Compound  System  Theory  Remark  net charge on the attacked Zn by Bader partitioning [e]  Leaving O Bader charge [e]  Bader charge on the N atom of the molecule [e]  Bader charge q(H) of the transferred atom [e]
a-Zn$_{2}$SiO$_{4}$  reaction Zn-O + NH3 → Zn-NH2 + H-O of one molecule with one Zn-O bond, at one 3.35 Å bond picked for a low transition state, with the attacked Zn bonded to 3 O, and the leaving O to 1 Si and 2 Zn at angles of 65°, 113° and 139° to the bond, at the transition state  r2SCAN+rVV10  a learned potential made the glass; other bonds change too; the attacked bond doesn't fully break  1.27  -1.46  -1.34  0.66